DFT results

According to PBEsol, Zr3Ga2 (space group P4/mbm) has a density of states within about 0.4 eV of the Fermi energy of 1.045 states/eV per atom.
According to SCAN, a neutral Be vacancy in Be2Li (space group Fd-3m) (48-atom cell) has a density of states within about 0.4 eV of the Fermi energy of 0.253 states/eV per atom.
According to PBEsol, Ta2WCo9 (space group R-3m) has a density of states within about 0.4 eV of the Fermi energy of 0.929 states/eV per atom.
At the rSCAN level, a Sb dopant on a W site in TaWN2 (space group Pmm2) (doped with 25% antimony) shows a density of states within about 0.4 eV of the Fermi energy of 0.309 states/eV per atom.
According to rVV10, Se substituting for Te in SnSiTe (space group P4/nmm) (1 in 8) has a density of states within about 0.4 eV of the Fermi energy of 0.464 states/eV per atom.
According to LDA, CoIr (space group P4/mmm) has a density of states within about 0.4 eV of the Fermi energy of 1.356 states/eV per atom, a spin polarization ratio near the Fermi energy of -5.17 % and a largest atomic spin magnetic moment of 0.868 Bohr magnetons.
At the r2SCAN level, InSnPBr (space group R3m) shows a density of states within about 0.4 eV of the Fermi energy of 0.352 states/eV per atom.
According to PBEsol, SnGe (space group I-4m2) (under +1.5% of biaxial strain in the (001) plane) has a density of states within about 0.4 eV of the Fermi energy of 0.080 states/eV per atom.
According to PBEsol, Pd4TeSe7 (space group P3m1) has a density of states within about 0.4 eV of the Fermi energy of 0.413 states/eV per atom and a formation energy referenced to the P-3m1 phases of PdTe2 and PdSe2 of 3.305 meV/atom.
According to PBE, a Sb dopant on a Ge site in MoGeSi (space group I4mm) (substituted fraction x = 1/9) has a density of states within about 0.4 eV of the Fermi energy of 0.197 states/eV per atom.
At the revPBE level, LaB4C2 (space group Amm2) shows a density of states within about 0.4 eV of the Fermi energy of 0.197 states/eV per atom.
According to PBEsol, N substituting for O (next to 2 Ru) in LaSbRu2O6 (space group R3) (16.7% N) (remark: doubtful: the average over energy may be far from the value at the Fermi level itself, and can even change the other way) has a density of states within about 0.4 eV of the Fermi energy of 0.388 states/eV per atom.